Computed values

With r²SCAN+rVV10, we obtain for antimonselite (Sb2Se3) a shear modulus G of 14 GPa and an elastic modulus (E) of 36 GPa.

Calculations on triclinic NbS3 with DD-RSH-CAM with spin-orbit coupling yield a calculated excess of the smallest direct bandgap over the fundamental bandgap at the DD-RSH-CAM level of 0.32 eV.

With r²SCAN+rVV10, we obtain for orthorhombic Cu3GeO4 (Cmcm) a max. atomic moment of 0.66 μ_B, a magnetisation μ0M of 0.00 T and a magnetic energy difference ΔE = E_other − EFM (lowest-energy other order) of -34 meV per magnetic atom.

With r²SCAN, we obtain for the orthorhombic CuMg2 (010) surface (Fddd) a work function Φ of 3.79 eV.

With r²SCANh, we obtain for tetragonal Sn3TiGa8Mg4N16 (I-4m2) a net magnetic moment μ of 0.00 μ_B/atom.

With r²SCAN, we obtain for cubic GaFe7 (Im-3m) a density of 8.04 g/cm3, an E_hull (compound itself excluded from the hull) of -5 meV per atom, a crystal binding energy relative to isolated atoms of 4.51 eV/atom and an electronic density of states at the Fermi level N(EF) of 0.39 per eV per atom.

Calculations on tetragonal Al8In7ScAg16Se32 (I-4) with HSEsol yield a volume per atom of 25.5 Å³/atom.

Calculations on orthorhombic Ga2SrTe4 (Cccm) with HSEsol yield a net magnetic moment μ of 0.00 μ_B/atom.

With r²SCAN, we obtain for Zr4GaN2 (P63/mmc) (remark: the magnetic order is undecided) a net magnetic moment μ of 0.08 μ_B/atom.

Calculations on hexagonal ZnHf2N (P63/mmc) with r²SCAN yield a density of 11.67 g/cm3, an E_hull (compound itself excluded from the hull) of 96 meV per atom, a crystal binding energy relative to isolated atoms of 5.79 eV/atom and an electronic density of states at the Fermi level N(EF) of 0.37 per eV per atom.

Calculations on Ti8W2Ir (C2/m) (no spin) with r²SCAN yield a volume per atom of 16.2 Å³/atom.

With r²SCAN, we obtain for a neutral V_Cu center in monoclinic SnHgCu2TeSe3 (Cm) (copper chemical potential at its upper limit) an E_form of 0.39 eV.